First-principles data

Pb2Si5C4Ge3 (R3m), at 1 GPa
functional: GFN1-xTB (tight binding)
mean density of states in a window of roughly ±0.4 eV centred on E_F: 0.214 states/eV per atom

W₃NbSe₇Te (#156)
functional: r2SCAN+D3(BJ)
mean density of states in a window of roughly ±0.4 eV centred on E_F: 0.254 states/eV per atom